{"formula": "Ni3PtSi4", "sg": "Pm", "xc": "r2SCAN+rVV10", "energy of formation [eV per atom]": -0.53}